Computed values

* Re₂S₃Se, freestanding sheet, cell parameters taken from W₂S₃Se: PBEsol mean density of states in a window of roughly ±0.2 eV centred on EF 0.321 states/eV per atom
* RuCo₃Ge₂Si₂ [Cm], under biaxial strain of -1% in the (001) plane: optB86b-vdW mean density of states in a window of roughly ±0.2 eV centred on EF 0.572 states/eV per atom